{"formula": "KNaTiO3", "sg": "C2/c", "xc": "r2SCAN meta-GGA", "electronic permittivity": 3.12, "ionic permittivity": 7.34, "refractive index": 1.77, "birefringence": 0.235, "reflectance below the gap": 0.077, "electronic polarisability [Å³ per formula unit]": 8.45}
{"formula": "Ca5P8", "sg": "C2/m", "xc": "r2SCAN meta-GGA", "isochoric specific heat at 298 K [J/(g K)]": 0.641}